Simulation summary

Formula  Case  Functional  Remark  ⁷¹Ga C_Q [MHz]
amorphous phase of InGaZnO4 (270 K/ps quench)  Ga atom (bonded to 4 O at 1.80 to 1.88 Å), melt-quench model no. 8, without defects  HSE06 on r2SCAN geometries  such values missed their lab check; a learned potential made the glass  -17.3